First-principles data

Formula, Space group, Case, Functional, Remark, Result
Mn2Ge(10-10) surface, P-62m, d_slab = 16.7 Å, PBEsol, -, density of states within about 0.2 eV of the Fermi energy 0.726 states/eV per atom; spin polarization near EF -8.59 %; largest single-site spin moment (m_max) 3.231 Bohr magnetons
Pd4P(001) surface, I4_1/a, d_slab = 8.3 Å, r2SCAN, -, density of states within about 0.2 eV of the Fermi energy 0.433 states/eV per atom
CrIr3, P63/mmc, "(0001) surface, 8.5 Å film", LDA, doubtful, density of states within about 0.2 eV of the Fermi energy 1.043 states/eV per atom
Y3AsS2, P-3m1, -, PBEsol, -, density of states within about 0.2 eV of the Fermi energy 0.365 states/eV per atom
CuRh3Ti2(10-10) surface, P-3m1, d_slab = 7.4 Å, rev-vdW-DF2, -, density of states within about 0.2 eV of the Fermi energy 0.805 states/eV per atom
GaVO2, -, "(11-20)-cut slab, ~8 Å thick, indexed on the ordered crystal's axes, outermost Ga replaced by In", r2SCAN, "doubtful: the cells may be in different spin or electronic states, so their differences needn't come from the stated change", density of states within about 0.2 eV of the Fermi energy 0.325 states/eV per atom
RhPt2Ga2, P-3m1, -, HSE06, -, density of states within about 0.2 eV of the Fermi energy 0.162 states/eV per atom
Cu5Ta, -, "(101)-cut slab, ~10 Å thick ({301} of the parent tetragonal lattice), outermost Cu replaced by Pt", BEEF-vdW, -, density of states within about 0.2 eV of the Fermi energy 0.491 states/eV per atom
GaRu3Ti2(10-10) surface, P-3m1, d_slab = 3.7 Å, r2SCAN+SOC, doubtful, density of states within about 0.2 eV of the Fermi energy 1.045 states/eV per atom
NiMoB2(001) surface, Pnma, d_slab = 4.5 Å, HSE06, -, density of states within about 0.2 eV of the Fermi energy 0.333 states/eV per atom
Y6CSe5, C2/m, "(010) surface, 11.9 Å film", r2SCAN, -, density of states within about 0.2 eV of the Fermi energy 0.628 states/eV per atom
Ta3Zr2Ge4(010) surface, P2_1/c, d_slab = 13.9 Å, HSEsol, -, density of states within about 0.2 eV of the Fermi energy 0.312 states/eV per atom
VHfGe(100) surface, P4/nmm, d_slab = 3.7 Å, r2SCAN, -, density of states within about 0.2 eV of the Fermi energy 1.057 states/eV per atom
Ru2CoCuAl2, P4/mmm, "(110) surface, 8.2 Å film", HSE06, -, density of states within about 0.2 eV of the Fermi energy 0.398 states/eV per atom
Ir2FeTi3(101) surface, P4/mmm, d_slab = 8.4 Å, HSE06, doubtful, density of states within about 0.2 eV of the Fermi energy 0.381 states/eV per atom
Pd3Sc2Y(110) surface, P4/mmm, d_slab = 9.4 Å, HSE06, -, density of states within about 0.2 eV of the Fermi energy 0.445 states/eV per atom
Ag6Au2Mn(100) surface, C2/m, d_slab = 11.7 Å, r2SCAN, -, density of states within about 0.2 eV of the Fermi energy 0.318 states/eV per atom; spin polarization near EF -7.74 %; largest single-site spin moment (m_max) 4.389 Bohr magnetons
Al3CoLa3Si2, P-62m, -, SCAN+rVV10, -, density of states within about 0.2 eV of the Fermi energy 0.351 states/eV per atom
Ni4GdAs2(100) surface, P4_2/mnm, d_slab = 14.4 Å, PBEsol, -, density of states within about 0.2 eV of the Fermi energy 0.930 states/eV per atom; spin polarization near EF -1.91 %; largest single-site spin moment (m_max) 6.955 Bohr magnetons
Ru2MoNb3(100) surface, Cmmm, d_slab = 8.9 Å, HSE06, -, density of states within about 0.2 eV of the Fermi energy 0.589 states/eV per atom
AlAu2Ti5(100) surface, I4/mmm, d_slab = 8.0 Å, HSE06, -, density of states within about 0.2 eV of the Fermi energy 0.550 states/eV per atom
Rb2CrCl4, I4/mmm, "(100) surface, 12.4 Å film", r2SCAN, -, density of states within about 0.2 eV of the Fermi energy 0.103 states/eV per atom; spin polarization near EF 100 %; largest single-site spin moment (m_max) 3.671 Bohr magnetons
AlZrMg(10-10) surface, P-62m, d_slab = 6.8 Å, mTASK, -, density of states within about 0.2 eV of the Fermi energy 0.789 states/eV per atom
Al2Cu4Zr3, C2/m, -, r2SCAN, -, density of states within about 0.2 eV of the Fermi energy 0.733 states/eV per atom
Ga2IrCr, Fm-3m, -, HSE06, -, density of states within about 0.2 eV of the Fermi energy 0.307 states/eV per atom; spin polarization near EF 66.15 %; largest single-site spin moment (m_max) 3.552 Bohr magnetons
ZnCu3Ni4(100) surface, I4/mmm, d_slab = 9.9 Å, HSE06, doubtful, density of states within about 0.2 eV of the Fermi energy 0.309 states/eV per atom
Rh8Co, I4/mmm, -, HSE06, not the ground state, density of states within about 0.2 eV of the Fermi energy 0.778 states/eV per atom; spin polarization near EF -6.76 %; largest single-site spin moment (m_max) 2.411 Bohr magnetons
WNb2ZrN4(11-20) surface, P3m1, d_slab = 4.5 Å, PBEsol, -, density of states within about 0.2 eV of the Fermi energy 0.700 states/eV per atom
TiGe2, -, "(0001)-cut slab, approximately 11 Å thick, with V on the outermost Ti sites", HSE06, -, density of states within about 0.2 eV of the Fermi energy 0.412 states/eV per atom; spin polarization near EF 0.07 %; largest single-site spin moment (m_max) 2.251 Bohr magnetons
AlCu, P21/m, "(010) surface, 8.0 Å film", PBEsol, -, density of states within about 0.2 eV of the Fermi energy 0.327 states/eV per atom
AlPdCaSi2, I-4m2, -, N12, -, density of states within about 0.2 eV of the Fermi energy 0.212 states/eV per atom
CuPt5(110) surface, P4/mmm, d_slab = 3.9 Å, LDA, doubtful, density of states within about 0.2 eV of the Fermi energy 1.586 states/eV per atom